Simulation summary

Task: estimate the SevenNet-0 (machine-learned potential) result for ordered PtGe0.125Si0.875 [Cm, No. 8].
Answer: formation energy -0.65 eV per atom

Task: estimate the r²SCAN result for PtNi3Ge4 [P4/mmm].
Answer: volume 13.5 Å³ per atom